At the r2SCAN meta-GGA level, Ga5Ir6Co (Immm, No. 71) shows a μ_Co of 2.07 μ_B. At the r2SCAN meta-GGA level, Co16TiY2 (R3m, No. 160) shows a μ_Ti of -0.58 μ_B. At the r2SCAN meta-GGA level, Co3Fe5 (Im-3m, No. 229) shows a μ_Co of 1.89 μ_B. At the r2SCAN+U level, MnCo3La4O12 (P-1, No. 2) shows a μ_Mn of 2.76 μ_B. According to r2SCAN+U, KCeS2O8 (P-1, No. 2) has a μ_Ce of 0.96 μ_B. At the r2SCAN+rVV10 level, PuAgCs2I6 (C2/m, No. 12) shows a μ_Pu of 4.91 μ_B. At the r2SCAN meta-GGA level, AcZn3Cs2F12 (R-3m, No. 166) shows a μ_Zn of 0.12 μ_B. At the r2SCAN meta-GGA level, PtNi2Ca (R-3m, No. 166) shows a μ_Ni of 0.54 μ_B. According to r2SCAN meta-GGA, Rh2CoGa (Fm-3m) has a μ_Rh of 0.50 μ_B, a μ_Co of 2.17 μ_B and a μ_Ga of -0.03 μ_B. At the r2SCAN+rVV10 level, CsNpSeF2 (Cmcm) shows a μ_Np of 3.25 μ_B and a μ_Se of -0.05 μ_B. At the r2SCAN+rVV10 level, UMn2Na2Se6 (C2/m, No. 12) shows a μ_Mn of 4.12 μ_B and a μ_U of 1.58 μ_B. According to r2SCAN+U, Ni3CuO6 (Cmmm, No. 65) has a μ_Cu of 0.08 μ_B. According to r2SCAN meta-GGA, K3NaHg2F9 (P-3m1) has a μ_Hg of 0.18 μ_B. According to r2SCAN+U, CsSrNpCl6 (P-31c) has a μ_Np of 3.70 μ_B. At the r2SCAN+U level, UTlF6 (Fm-3m, No. 225) shows a μ_U of 0.88 μ_B. At the r2SCAN+U level, FrVO5P (P212121, No. 19) shows a μ_V of 0.71 μ_B.